Computed values

Within rev-vdW-DF2, SiH(CH₃)₃* → Si(CH₃)₃* + H* on Ru(0001) precovered with 5.9 Cl/nm² (surface cell area 1.02 nm²) (remark: this method missed its lab check on clean surfaces' barriers; the clean surface's value is doubtful; it binds differently on the clean surface) is found to have an energy of the transition state less that on the clean surface, both relative to the gas of -0.18 eV.
the reaction Ir(CH2CHCHCH2)(Cp)* → Ir(CH2CHCHCH2)* + (Cp)* on Ir(211) precovered with 7.7 O per nm² (surface cell area 1.82 nm²) was studied in r²SCAN+rVV10//rev-vdW-DF2 (remark: the same calculation in rev-vdW-DF2 missed its lab check on clean surfaces' barriers; the barrier may be too high, as the path starts above the reactants' lowest state; the clean surface was searched harder than the layer; DFT didn't follow the whole path; the clean surface's value is doubtful), where its energy of the transition state less that on the clean surface, both relative to the gas equals 3.70 eV.